In the lab, bulk SiC (3C, F-43m) shows a band gap of 2.3 eV (indirect). When 3C-SiC (110) (hydrogen-terminated film, 9.2 Å thick) is calculated with PBE0@PBE, the calculated band gap E$_{g}$ is 3.62 eV. When a freestanding sheet of Ge$_{2}$Sb$_{4}$S$_{3}$Te$_{5}$ (Pm) (1-layer-thick film) is calculated with PW91 (remark: doubtful: the gap is so narrow that the bands may be crossed or inverted), the calculated band gap E$_{g}$ is 0.14 eV. We ran AM05 on ilmenite-type LiAsO$_{3}$ (R-3) and found that its calculated band gap E$_{g}$ is 3.36 eV. When the (11-20) surface of HfTaC2 (R-3m) (9.6 Å film) is calculated with PBEsol, the calculated band gap E$_{g}$ is 0.00 eV. We ran PBEsol on InGaTe$_{2}$ (11-20) (R-3m) (t$_{film}$ = 8.6 Å) (remark: doubtful: the gap is so narrow that the bands may be crossed or inverted) and found that its calculated band gap E$_{g}$ is 0.11 eV. When CdZnSeTe (11-20) (R3m) (t$_{film}$ = 6.4 Å) is calculated with HSE06, the calculated band gap E$_{g}$ is 2.47 eV. We ran rev-vdW-DF2 on SnHfO$_{3}$ (R-3) and found that its calculated band gap E$_{g}$ is 2.30 eV. We ran SCAN on In2GaN3 (I-4m2) and found that its calculated band gap E$_{g}$ is 0.15 eV.